Computed values

BEEF-vdW gives 4H-Se2Sn (remark: without LO-TO splitting) a highest optical phonon frequency at Γ of 242 1/cm.
DFT-r2SCAN predicts that Ag5Hf [P4/mmm] (under biaxial strain of +2% in the (001) plane, other dimensions fixed) (remark: without LO-TO splitting) has a highest optical phonon frequency at Γ of 148 1/cm.
DFT-r2SCAN gives B19 TiPd [Pmma] (+2.4% biaxial strain in the (100) plane) (remark: without LO-TO splitting) a highest optical phonon frequency at Γ of 236 1/cm.
DFT-PBEsol gives stannite Cu2CdSnS4 [I-42m] (+1.2% uniaxial strain along [100]) (remark: without LO-TO splitting) a highest optical phonon frequency at Γ of 338 1/cm.
DFT-PBEsol predicts that AgCu4Rh [F-43m] (remark: without LO-TO splitting) has a highest optical phonon frequency at Γ of 380 1/cm.
DFT (LDA) predicts that Ga2Se2Te [I41md] (-4.5% biaxial strain in the (110) plane) (remark: without LO-TO splitting) has a highest optical phonon frequency at Γ of 296 1/cm.
DFT-HSE06 predicts that RbCu2VS4 [Ama2] (+4.5% shear strain between [100] and [010]) (remark: without LO-TO splitting) has a highest optical phonon frequency at Γ of 495 1/cm.
DFT-r2SCAN predicts that η-AuSn4 [Ccce] (uniaxial [001] strain of -0.8%) (remark: without LO-TO splitting) has a highest optical phonon frequency at Γ of 137 1/cm.